DFT results

At the PBEsol level, ZnAuSb (space group No. 186) shows a lowest zone-centre optic mode frequency (negative when imaginary) of 11.45 cm^-1.

At the PBEsol level, YLuBi2 (space group No. 123) (on the lattice of YUBi2) shows a lowest zone-centre optic mode frequency (negative when imaginary) of 42.85 cm^-1.

According to PBEsol, La2RhGa4Ge2 (space group No. 139) has a lowest zone-centre optic mode frequency (negative when imaginary) of 63.92 cm^-1.

According to PET-OMat-S (machine-learned potential), RuCoCu2Al2 (space group No. 42) (remark: doubtful: it relaxed to a cell whose proportions differ from the given one's by over 8%) has a lowest zone-centre optic mode frequency (negative when imaginary) of -63.45 cm^-1.

According to LDA, silver indium disulfide (space group No. 156) has a lowest zone-centre optic mode frequency (negative when imaginary) of 30.51 cm^-1.

At the SevenNet-l3i5 (machine-learned potential) level, ordered Li0.5K0.5PbCl3 (space group No. 146) shows a lowest zone-centre optic mode frequency (negative when imaginary) of 44.62 cm^-1.

According to MACE-MPA-0 (machine-learned potential), Li4UO5 (space group I4/m) (+1.5% biaxial strain in the (001) plane) has a lowest zone-centre optic mode frequency (negative when imaginary) of 124.9 cm^-1.

At the HSE06 level, rhombohedral zinc orthogermanate shows a lowest zone-centre optic mode frequency (negative when imaginary) of 68.36 cm^-1.

At the MACE-MPA-0 (machine-learned potential) level, La2Rh4CuBi3 (space group No. 115) (remark: doubtful: it relaxed to a cell whose proportions differ from the given one's by over 8%) shows a lowest zone-centre optic mode frequency (negative when imaginary) of 31.86 cm^-1.

According to r²SCAN, ordered LiTaSe0.5S1.5 (space group No. 156) has a lowest zone-centre optic mode frequency (negative when imaginary) of 44.51 cm^-1.

At the PET-OMat-S (machine-learned potential) level, MnFe3C4 (space group No. 25) shows a lowest zone-centre optic mode frequency (negative when imaginary) of -311.8 cm^-1.

According to PET-OMat-S (machine-learned potential), Nb2Ta5 (space group No. 166) has a lowest zone-centre optic mode frequency (negative when imaginary) of 78.19 cm^-1.

At the MACE-MPA-0 (machine-learned potential) level, Sc3PSe2 (space group No. 15) shows a lowest zone-centre optic mode frequency (negative when imaginary) of 90.33 cm^-1.

According to MACE-MPA-0 (machine-learned potential), Sr2AuZn3 (space group Imm2) has a lowest zone-centre optic mode frequency (negative when imaginary) of 21.54 cm^-1.

According to PET-OMat-S (machine-learned potential), NaHg2GaSe3S (space group Cm) has a lowest zone-centre optic mode frequency (negative when imaginary) of 16.94 cm^-1.

According to SevenNet-l3i5 (machine-learned potential), La2HfSn2 (space group No. 71) has a lowest zone-centre optic mode frequency (negative when imaginary) of 43.59 cm^-1.

According to SevenNet-l3i5 (machine-learned potential), CdAlAsTe (space group No. 160) has a lowest zone-centre optic mode frequency (negative when imaginary) of 43.75 cm^-1.

At the HSE06 level, SrCuMnGe2 (space group I-4m2) shows a lowest zone-centre optic mode frequency (negative when imaginary) of 80.39 cm^-1.

At the PET-OMat-S (machine-learned potential) level, IrRhSn4 (space group No. 123) shows a lowest zone-centre optic mode frequency (negative when imaginary) of 79.07 cm^-1.

At the PBEsol level, ordered SrAgP0.5Sb0.5 (space group No. 187) shows a lowest zone-centre optic mode frequency (negative when imaginary) of 34.77 cm^-1.

According to r2SCAN+D3(BJ), C4H4O2 (space group No. 2) has a lowest zone-centre optic mode frequency (negative when imaginary) of 66.11 cm^-1.

At the PET-OMat-S (machine-learned potential) level, VMo7 (space group No. 123) shows a lowest zone-centre optic mode frequency (negative when imaginary) of 147.3 cm^-1.

At the PBEsol+D3(BJ) level, CH3Br (space group No. 36) shows a lowest zone-centre optic mode frequency (negative when imaginary) of 59.31 cm^-1.

According to PBEsol, Sc4LiCu2Zn (space group No. 166) has a lowest zone-centre optic mode frequency (negative when imaginary) of 78.88 cm^-1.